Task: estimate the r²SCAN result for SrBi$_{2}$Sc$_{2}$O$_{7}$ (R32, #155).
Answer: crystal density 5.225 g/cm3, mean NN distance 2.039 Å, lattice parameter a 5.737 Å and average of the 4 shortest interatomic distances from the Sc site 1.978 Å

Task: estimate the PBEsol result for ilmenite-type ZnGeO$_{3}$ (R$\bar{3}$, #148).
Answer: frequency of the lowest Γ-point optical mode (negative values denote imaginary frequencies) 125.8 cm⁻¹, lattice thermal conductivity at 300 K, averaged over x, y and z 8.887 W m⁻¹ K⁻¹, phonon thermal conductivity perpendicular to the c-axis at 300 K 10.04 W m⁻¹ K⁻¹, phonon thermal conductivity along the c-axis at 300 K 6.588 W m⁻¹ K⁻¹ and mean phonon thermal conductivity κ$_{ph}$ at 300 K, excluding phonon-isotope scattering 9.034 W m⁻¹ K⁻¹

Q: What does optB88-vdW give for ScAsSSe$_{3}$ (P1, #1)?
A: The heat of formation is -0.64 eV/atom.

Q: What does LDA give for BaLaZn2Sn2 (P-3m1) (on the lattice of BaSrZn2Sn2)?
A: The electronic DOS in a window of about ±0.2 eV centered on the Fermi energy is 0.514 states/eV per atom.

Q: What does PET-OMAD-S (machine-learned potential) give for Ru4As6BiP (Cm)?
A: The incompressibility is 145 GPa.

Task: estimate the r2SCAN+D3(BJ)+SOC result for AgCNS (Pnnm, #58) ((001) in-plane biaxial strain of -1.5%).
Answer: strain energy 1.034 meV atom⁻¹ and ⟨σ$_{∥}$⟩ (tension positive) -0.559 GPa

Task: estimate the PBEsol result for Rb$_{2}$NaScCl$_{6}$ (Fm$\bar{3}$m, #225).
Answer: volume per atom 27.3 Å³ per atom

Task: estimate the HSE06 result for BaPt$_{3}$Ge$_{2}$ (P6/mmm, #191) (remark: doubtful: it includes the strain energy of another functional's geometry).
Answer: heat of formation -0.74 eV/atom

Task: estimate the LDA result for ScBrI2 (C2/m) (at 3 GPa).
Answer: volume per atom 29.2 Å³ per atom

Q: What does PBEsol give for BaPt$_{3}$ (R$\bar{3}$m, #166) (uniaxial [11$\bar{2}$0] strain of -3%) (remark: without LO-TO splitting)?
A: The maximum zone-center phonon frequency (no LO-TO splitting) is 195 cm⁻¹.

Task: estimate the AM05 result for LaPdGe2Si (I4mm) (+2% biaxial strain in the (100) plane).
Answer: electronic DOS in a window of about ±0.2 eV centered on the Fermi energy 0.258 states/eV per atom and ⟨σ$_{∥}$⟩ (tension positive) 2.585 GPa

Task: estimate the PBEsol result for χ-WCo$_{3}$ (uniaxial [0001] strain of -1%).
Answer: electronic DOS in a window of about ±0.2 eV centered on the Fermi energy 0.779 states/eV per atom, spin polarization near the Fermi level -1.82 %, largest local spin magnetic moment μ$_{spin}$ 0.279 Bohr magnetons, strain energy 1.896 meV atom⁻¹ and longitudinal stress in uniaxial tension (+) or compression (−) -5.043 GPa